First-principles data

## Ru2RbCs3O8 (#164)
r2SCAN shifted to the HSE06 gap results
refractive index at 589 nm (across c): 1.88
refractive index at 589 nm (along c): 1.94

## C32H30N10O4S2 (P-1)
r2SCAN+rVV10 shifted to the HSE06 gap results
refractive index at 589 nm (at 32° from b): 1.74
refractive index at 589 nm (at 40° from c): 1.88
refractive index at 589 nm (at 45° from a): 2.11

## Co2TlRbBr8 (#2)
r2SCAN+U+rVV10 shifted to the HSE06 gap results
refractive index at 589 nm (at 47° from b): 1.94
refractive index at 589 nm (at 32° from a): 2.29
refractive index at 589 nm (at 37° from c): 2.57

## TiSe3 (#11)
r2SCAN+rVV10 shifted to the HSE06 gap results
refractive index at 589 nm (along b): 3.29
refractive index at 589 nm (nearly perpendicular to the ab plane): 3.54
refractive index at 589 nm (at 5° from a): 5.11

## ZnHg2PbF8 (#10)
r2SCAN shifted to the HSE06 gap results
refractive index at 589 nm (at 26° from a): 1.76
refractive index at 589 nm (along b): 1.80
refractive index at 589 nm (at 24° from c): 1.80

## MoHfBa2O6 (#139)
r2SCAN+U shifted to the HSE06 gap results
refractive index at 589 nm (across c): 2.35
refractive index at 589 nm (along c): 2.29

## Sr3PbC4O12 (#155)
r2SCAN shifted to the HSE06 gap results
refractive index at 589 nm (across c): 1.75
refractive index at 589 nm (along c): 1.58

## Mn3Cr3Nb2O16 (P1)
r2SCAN+U shifted to the HSE06 gap results
refractive index at 589 nm (at 8° from c): 2.40
refractive index at 589 nm (nearly perpendicular to the bc plane): 2.61
refractive index at 589 nm (at 7° from b): 3.36

## K2Li2PbO4 (C2/m)
r2SCAN shifted to the HSE06 gap results
refractive index at 589 nm (nearly perpendicular to the ab plane): 1.91
refractive index at 589 nm (along b): 1.97
refractive index at 589 nm (at 8° from a): 2.02

## FeCo3O8 (#9)
r2SCAN+U shifted to the HSE06 gap results
refractive index at 589 nm (at 13° from c): 2.72
refractive index at 589 nm (along b): 3.30
refractive index at 589 nm (at 11° from a): 3.35

## C15H18N2 (P-1)
r2SCAN+rVV10 shifted to the HSE06 gap results
refractive index at 589 nm (at 39° from a): 1.65
refractive index at 589 nm (at 52° from c): 1.82
refractive index at 589 nm (at 42° from b): 1.98

## Gd2GeO4(CO3) (P-1)
r2SCAN shifted to the HSE06 gap results
refractive index at 589 nm (at 11° from c): 1.79
refractive index at 589 nm (at 25° from b): 1.85
refractive index at 589 nm (at 38° from a): 1.87